First-principles data

amorphous Ga-Zn-O with Ga:Zn = 2:1, O atom (bonded to 3 Ga; 2.63 Å from the defect) at an O vacancy holding two H (charge +2; as one H on metal and a hydroxyl; the missing O was bonded to 2 Ga and 1 Zn; nearest metals Zn at 1.7 Å, Ga at 1.8 Å, Ga at 3.1 Å, Ga at 3.3 Å and Ga at 3.3 Å) by r²SCAN (remark: such values missed their lab check; a learned potential made the glass; includes a lasting rearrangement of the glass) => NQCC C_Q for ¹⁷O 4.53 MHz, quadrupolar asymmetry 0.64
CF adsorbed on α-cristobalite SiO2(101) with 2.4 OSiMe3 and 2.4 OH per nm², coverage 0.61 per nm², intact by rev-vdW-DF2//r²SCAN+rVV10 (remark: not checked against measurements; distant slab atoms move, so it may depend on the cell's size; one of several forms of this termination; at best metastable, as a reacted form is lower in r2SCAN+rVV10) => adsorption energy, negative when adsorption is favourable -0.34 eV
In on Zr's site in amorphous Cu50Zr50, mean over sites by RPBE on r²SCAN geometries (remark: the same calculation in r2SCAN missed its lab check; a learned potential made the glass; only 1 site gave a value; sites were chosen for an easy hop of the host's atom) => vacancy-hop activation energy relative to Zr self-diffusion (migration barrier difference minus binding energy) 0.09 eV
amorphous Ga-Zn-O with Ga:Zn = 1:1, O atom (bonded to 2 Ga and 1 Zn; 3.00 Å from the defect) at an O vacancy (charge 0; the missing O was bonded to 2 Ga and 1 Zn; nearest metals Ga at 1.5 Å, Ga at 1.7 Å, Ga at 3.5 Å, Ga at 3.6 Å and Zn at 3.6 Å) by LAK on r²SCAN geometries (remark: such values missed their lab check; a learned potential made the glass; includes a lasting rearrangement of the glass) => NQCC C_Q for ¹⁷O 4.38 MHz
monoclinic ZrO₂, Mg(Zr)–C(O) center, charge 0, spin 1, on the O site with 3 Zr at a mean 2.09 Å, about C1 symmetry, nucleus: O with 1 C at 1.32 Å, 1 Mg at 2.16 Å and 2 Zr at 2.21 to 2.75 Å, 1.32 Å from the atom with the most spin by r²SCAN on HSE06 geometries (remark: in a test radical the isotropic part was over 25% off the all-electron value) => isotropic ¹⁷O hyperfine constant A_iso -24.1 MHz, anisotropic part b of the ¹⁷O hyperfine interaction (A∥ = a_iso + 2b) 11.8 MHz
O interstitial in amorphous In-Zn-O (In:Zn = 1:1), at a site where it rests at charge 0 as a peroxide ion, with O bonded to Zn at 1.99 Å, Zn at 2.16 Å, In at 2.21 Å, and O bonded to Zn at 2.12 Å, Zn at 2.19 Å, In at 2.30 Å, Fermi level at the conduction band minimum, against ½O2 by HSE06 (remark: a learned potential made the glass; not checked against measurements, and a related check on crystals missed; a single hole may be bound too weakly; one site in one model; includes a lasting rearrangement of the glass) => defect formation energy E^f[X^q] for q = -1 0.60 eV
amorphous In-Ga-Zn oxide (In:Ga:Zn = 3:2:1), O atom (bonded to 1 In, 1 Ga and 2 Zn; 3.55 Å from the defect) at an O vacancy holding two H (charge 0; as two H on metals; the missing O was bonded to 2 In, 1 Ga and 1 Zn; nearest metals Zn at 1.7 Å, Ga at 2.0 Å, In at 2.8 Å, In at 2.8 Å and In at 3.2 Å) by r²SCAN (remark: such values missed their lab check; a learned potential made the glass; includes a lasting rearrangement of the glass) => NQCC C_Q for ¹⁷O -2.30 MHz, quadrupolar asymmetry 0.74
clean Ge(001)-(2×1) surface, band of the antisymmetric deformation of GeH3 bonded to Ge (2 modes per cell) at the reacting site after the step GeH4(g) → GeH3* + H* (at the two atoms of one dimer (bare Ge and bare Ge)), cell area 2.6 nm² by rev-vdW-DF2 (remark: not checked against measurements; the product may have lower forms) => IR band intensity per simulation cell (electric field along the surface normal) 2.8 km/mol
InGaZnO₄ (amorphous, surface OH: 6.9 nm⁻²), band of the antisymmetric C-H stretch of CH3 bonded to C (mixed with the antisymmetric C-H stretch of CH2 bonded to C and Zn; 3 modes per cell) at the reacting site after the step O-H* + ZnEt2 → O-ZnEt* + C2H6, cell area 1.2 nm² by r²SCAN+rVV10 (remark: one small patch, and a learned potential made the glass; the product may have lower forms) => mean bond distance of the stretching bonds 1.095 Å
subsurface interstitial N under the Si-terminated ZrSi2(021) surface, axes c < a < b, the most weakly bound atom of an adsorbed layer of 9.8 N atoms/nm² (6 per cell), with the others left on the surface, most stable site 2.58 to 5.16 Å deep by rev-vdW-DF2 (remark: the layer reconstructs the surface, and other reconstructions may be lower) => maximum host displacement Δr_max due to all N atoms in the cell 1.24 Å, lattice distortion energy of the host per cell, induced by all N atoms together 4.95 eV
hydroxylated monoclinic HfO2(001), with 7.6 bridging OH per nm², surface O atom (bonded to 2 Hf, and to Hf of the adsorbate; 0.1 Å below the adsorbate-free surface's top heavy atom; one of 2 alike) beside the adsorbed product of the step O-H* + (O)2Hf(NMe2)2* → (O)3Hf(NMe2)* + HNMe2 (earlier: Hf(NMe2)4 binds at O-H and loses NMe2 as HNMe2, then the grafted group loses NMe2 as HNMe2 to another O-H), coverage 0.95 per nm² by r²SCAN ΔSCF on r²SCAN+rVV10 geometries (remark: its lab check passed, but had no case like this; the product may have lower forms) => binding energy Eb of the oxygen 1s level with respect to the vacuum level of the surface without adsorbates (calibrated to one measured line) 534.90 eV, O 1s binding energy shift relative to the substrate peak -0.41 eV, ΔBE_initial(O 1s) vs. substrate peak -0.54 eV, final-state component of the O 1s CLS (referenced to the substrate line) 0.13 eV
vitreous Si₄O₅N₂, reaction Si-O + H2 → Si-H + H-O of one molecule with one Si-O bond, transition structure for one 1.65 Å bond taken as typical, between an attacked Si with 2 O and 2 N nearest neighbours and a leaving O with 2 Si at 139° to the bond by r²SCAN+rVV10 (remark: a learned potential made the glass; the highest of 2 saddles) => Bader charge on Si at the site of attack 3.09 e, Bader charge of the leaving oxygen -1.53 e, QTAIM charge of the molecule's attacking H atom -0.63 e, transferred-H Bader charge 0.58 e
tetragonal GeO₂, Mo(Ge), charge +1, spin 1/2, about D2h symmetry, nucleus: Ge with 6 O at 1.87 to 1.94 Å, 3.47 Å from the atom with the most spin, mean of 4 alike by HSE06 (remark: the isotropic part lacks core polarization) => germanium-73 hyperfine tensor eigenvalue closest to zero -7.83 MHz, intermediate-magnitude principal value of the ⁷³Ge hyperfine tensor -7.89 MHz, principal ⁷³Ge HFCC of greatest magnitude -9.03 MHz
amorphous-phase In₂O₃, O atom (bonded to 3 In; 3.96 Å from the defect) at interstitial H (charge -1; as H on metal; nearest metals In at 1.9 Å, In at 2.0 Å, In at 2.9 Å, In at 3.3 Å and In at 3.4 Å) by r²SCAN (remark: such values missed their lab check; a learned potential made the glass; the structure isn't a minimum in HSE06; usually not the lowest form at this charge) => NQCC C_Q for ¹⁷O 4.22 MHz, quadrupolar asymmetry 0.51
monoclinic HfO2(010) between TiN(001) electrodes, N atom (bonded to 1 N at 1.40 Å and 4 Ti at 1.99 to 2.13 Å; 2.5 Å from the defect's centre; 0.3 Å into the electrode from the electrode's outer plane) at interstitial O (2.3 Å into the electrode from the electrode's outer plane) in a stack by PBEsol ΔSCF on r²SCAN geometries (remark: atoms' shifts narrowly missed their lab check; one small model of the interface; the stack has a lower, rebuilt form; includes a wider rearrangement of the stack; atoms move off their sites) => N 1s BE (vs. EF, calibrated to one measured line) 398.24 eV, N 1s XPS chemical shift from the mean line of the electrode interior in the defect-free stack 0.98 eV, initial-state component of the N 1s binding-energy shift, referenced to the average peak position inside the electrode in the defect-free structure 0.68 eV, N 1s BE shift due to core-hole screening, relative to the mean line inside the electrode with the defect absent 0.30 eV
gaseous Pd(MeCp)(allyl), name: (allyl)(methylcyclopentadienyl)palladium by G0W0@ωB97X-D3(BJ)//ωB97X-D3(BJ) (remark: not checked against measurements) => vertical ionization energy from occupied level 7 (counted from the HOMO, degenerate levels as one) 10.8 eV, vertical ionization energy from occupied level 8 (counted from the HOMO, degenerate levels as one) 11.2 eV, vertical ionization energy from occupied level 9 (counted from the HOMO, degenerate levels as one) 12.2 eV, vertical ionization energy from occupied level 10 (counted from the HOMO, degenerate levels as one) 12.5 eV, vertical ionization energy from occupied level 11 (counted from the HOMO, degenerate levels as one) 12.8 eV, vertical ionization energy from occupied level 12 (counted from the HOMO, degenerate levels as one) 13.0 eV
GaN, Beᵢ–Mn(Ga) center, charge +2, Cs symmetry, local vibrational mode: the 7th highest of 7, in a phonon gap by r²SCAN => kinetic energy fraction of the mode localized on the smaller contributor of the 2 Ga neighbors at 2.27 Å from the defect Be 0.02
unsupported (010) thin film of brookite-phase TiO₂ with 6 cation layers, indexed with a = 9.2 Å, b = 5.4 Å, c = 5.1 Å, coverage of 2 H₂O per 47 Å² on each surface by one-shot HSE06 on r²SCAN+rVV10 orbitals and geometries (remark: not checked against measurements; sensitive to the arrangement of H; the k-mesh can miss a band edge) => mean IE of the two faces 7.92 eV
4H-SiC (P63mc), Ga on Si's site next to interstitial H, on the quasi-cubic site of Si, net spin 1 μB at charge -1 and 0 μB at charge -2 by HSE06 + one-dimensional multiphonon theory (remark: one charge is never the lowest (negative U); the pair isn't bound at some charges; such values missed their lab check badly, and real capture can be far faster) => electron capture cross section by direct multiphonon emission at 300 K for the defect in charge state -1 5.2e-18 cm², electron capture cross section by direct multiphonon emission at 150 K for the defect in charge state -1 1.1e-18 cm², electron capture cross section by direct multiphonon emission at 450 K for the defect in charge state -1 1.3e-17 cm², nonradiative electron capture coefficient at 300 K, direct multiphonon emission, for a center initially in charge state -1 1e-10 cm³/s, thermal activation energy of σn near 300 K, electron capture at q = -1 0.06 eV
Mo(110), with half a layer of O in threefold hollows (2×1), band of the Mo-N stretch of NH2 bonded to Mo and N (mixed with the skeletal bend at NH bonded to two Mo and N; one mode per cell) at the reacting site after the step N2H4 → NHNH2* + H* (N2H4 dissociates at a bond to H), 1.1 nm² cell by PBEsol (remark: not checked against measurements; the product may have lower forms) => IR band intensity per simulation cell (electric field along the surface normal) 0.1 km/mol
AlN, vanadium atom occupying an aluminum lattice site, charge +1, spin 1/2, about Cs symmetry, nucleus: Al with 4 N at 1.87 to 1.92 Å, 3.14 Å from the atom with the most spin, mean of 2 alike by r²SCAN on HSE06 geometries (remark: sensitive to the k-mesh) => ²⁷Al CQ 4.03 MHz, net spin within the atom's Voronoi cell 0.004 electrons
Ag substituting for one Ti atom in the first layer of the Ti(0001) surface by rev-vdW-DF2 (remark: this method missed its lab check on pure metals; magnetic, but relaxed without spin) => formation energy of substitutional Ag on the Ti site (referenced to the elemental solids) -0.58 eV, energy change on moving the impurity to this site from an equivalent site 4.5 Å below the surface -0.69 eV
Al substituting for Si near the SiO₂/Al₀.₂₅Ga₀.₇₅N interfaces on both polar faces, 3.7 Å into a-SiO₂ from interface 1, where SiO₂ meets the metal-polar (0001) face of Al₀.₂₅Ga₀.₇₅N, site with 4 bonds to O by HSE06 (remark: one site in one model) => net spin magnetic moment in charge state -1 0.00 Bohr magnetons, distance from the Al atom to its nearest bonded neighbor, O, in the -1 charge state 1.667 Å, atomic charge of Al in the intrinsic atomic orbital basis, charge state -1 1.49 e
a-In–Ga–Zn–O with cation ratio In:Ga:Zn = 2:1:3, O atom (bonded to 2 In and 1 Zn; 3.97 Å from the defect) at an O vacancy holding one H (charge +1; as H on metal; the missing O was bonded to 1 In, 1 Ga and 1 Zn; nearest metals Zn at 1.9 Å, In at 2.2 Å, In at 3.0 Å, Zn at 3.1 Å and Zn at 3.1 Å) by HSE06 on r²SCAN geometries (remark: such values missed their lab check; a learned potential made the glass; includes a lasting rearrangement of the glass) => NQCC C_Q for ¹⁷O 4.97 MHz
AlNi (No. 221), random substitution of aluminum by tantalum, 12% of Al sites or 6.1 defects per 100 total sites, initial magnetic moments parallel by PBEsol => ρ 7.19 g/cm³, volume dilatation referred to a perfect lattice of as many sites (uncertain by no less than 0.5 percentage points) 3.5 %
β-ZrF₄(100) carrying one extra ZrF₄ formula unit, reaction ZrBr3* + F* + HBr(g) → ZrBr4* + HF(g) at the added Zr atom (originally bonded to 6 F), 1.54 nm² surface cell by HSE06-D3(BJ)//r²SCAN+rVV10 (remark: not checked against measurements; a state may be metastable) => ΔE_rxn for the ligand-uptake step 0.32 eV
Sn-substituted AlN (P63mc, Al-site dopant fraction 6.25%, dopant concentration 3.0×10²¹ cm⁻³), periodically repeated neutral dopants, lattice constants fixed at the undoped r2SCAN values, no SOC by LAK on r²SCAN geometries (remark: not checked against measurements) => conduction-band velocity normalised to the undoped value, after correction for supercell folding, at the energy to which one electron per dopant would fill the band 1, conduction-band spectral weight after unfolding, at the energy one electron per impurity atom would reach 63 %, Sn character of the conduction band at the Fermi level corresponding to one electron per dopant 36 %, host CB weight on the substitution site before doping (at EF for one electron per dopant) 5.7 %
tungstenite (WS₂) (No. 194), N(S), net spin moment: 1 μB for charge 0, 0 μB for charge -1 by HISS (remark: this method missed its lab check) => (0/-) acceptor level above the valence band 0.17 eV, (0/-) acceptor level below the conduction band 1.47 eV
(0001)-oriented β-Si₃N₄ with 6.0 NH₂ and 6.0 NH surface species per nm², band of the free N-H stretch of hydrogen-bonded NH2 bonded to Hf and Si (one mode per cell) at the reacting site after the step N-H* + HfBr4 → N-HfBr3* + HBr, cell area 1.5 nm² by r²SCAN+rVV10 (remark: such values missed their lab check in r2SCAN+rVV10; the product may have lower forms; rough for a hydrogen-bonded group) => anharmonic wavenumber estimated from a Morse potential 3272 1/cm
O-atom adlayer on ScSi(010) (Sc-terminated), axes c < a < b, 5.2 O atoms/nm² by BEEF-vdW on rescaled rev-vdW-DF2 geometries (remark: the same calculation in rev-vdW-DF2 missed its lab check on pure metals) => E_ads per O atom vs. gas-phase H₂O − H₂, negative when exothermic -1.58 eV
threefold-coordinated As with a dangling bond, bonded to one As, one Ga and one In, near the interface of Al₂O₃ on the As-terminated In₀.₅Ga₀.₅As(001) surface, 1.3 Å into the In0.5Ga0.5As from interface 1, the upper As-terminated (001) face of In0.5Ga0.5As against Al2O3, total charge 0, reaction: As-H + NH3 → As-NH2 + H2 by r²SCAN (remark: one path at one site in one model; may include a change elsewhere in the stack; only H's modes are counted, with one too many at the saddle; not checked against measurements) => zero-point energy of the transition state minus that of the reactant state, with hydrogen -0.058 eV, ZPE correction to Ea,fwd with D in place of H -0.041 eV, ZPVE correction to the reverse reaction barrier with H 0.109 eV, ZPE correction to the reverse activation energy (D) 0.077 eV, reaction ZPE change, products minus reactants, with ¹H -0.166 eV, ΔE_ZPE (reaction, D) -0.118 eV
corundum (Al₂O₃), Oᵢ–Ga(Al) center, charge -1, spin 1/2, about C1 symmetry, nucleus: Ga with 6 O at 1.90 to 2.15 Å, part of the defect, 4.08 Å from the atom with the most spin by r²SCAN on HSE06 geometries (remark: this charge is never the stable one; the isotropic part lacks core polarization; in a test radical the isotropic part was over 25% off the all-electron value) => gallium-69 contact hyperfine constant -39.8 MHz, b(⁶⁹Ga) (axial hf term, A∥ = a + 2b) 3.23 MHz